Computed values

ZnO (space group P63mc) doped with 1.2×10²¹ cm⁻³ Ce (2.78% of the Zn sublattice) (periodic array of neutral dopants, at the undoped r2SCAN lattice, site symmetry m, no spin-orbit coupling) was studied in LAK on r2SCAN geometries (remark: the same calculation in HSE06 missed its lab check; another form is close in energy, and other methods may prefer it), where its m*_opt ∥ c (undoped host, rigid bands, same n) equals 0.458 m_e and its optical effective mass perpendicular to the c axis (undoped host, rigid bands, same electron concentration) equals 0.475 m_e. Within LAK on r2SCAN geometries, α-Ga2O3 (R-3c) with Sn/(Sn+Ga) = 6.25% (2.6×10²¹ cm⁻³) (periodic array of neutral dopants, at the undoped r2SCAN lattice, no spin-orbit coupling) (remark: the same calculation in HSE06 missed its lab check) is found to have a m*_opt ∥ c (undoped host, rigid bands, same n) of 0.559 m_e and an optical effective mass perpendicular to the c axis (undoped host, rigid bands, same electron concentration) of 0.521 m_e. Si3Ge (P-4m2) with Tl on 1.04% of the Si sites (3.8×10²⁰ cm⁻³) (ordered alloy, periodic array of neutral dopants, site beside 2 Si and 2 Ge, at the undoped r2SCAN lattice, site symmetry mm2, no spin-orbit coupling) was studied in TASK on r2SCAN geometries (remark: the same calculation in HSE06 missed its lab check; another form is close in energy, and other methods may prefer it), where its optical effective mass along c of the undoped host in the rigid-band approximation at the same hole concentration equals 0.293 m_e and its m_opt,⊥c of the pristine host under rigid-band hole doping to the same carrier concentration equals 0.296 m_e. wurtzite CdSe (P6₃mc) containing 1.1×10²¹ cm⁻³ of Al on the Cd site (6.25% substitution) (periodic array of neutral dopants, at the undoped r2SCAN+rVV10 lattice, no spin-orbit coupling) was studied in r2SCAN meta-GGA (remark: the same calculation in HSE06 missed its lab check), where its m*_opt ∥ c (undoped host, rigid bands, same n) equals 0.449 m_e and its optical effective mass perpendicular to the c axis (undoped host, rigid bands, same electron concentration) equals 0.481 m_e.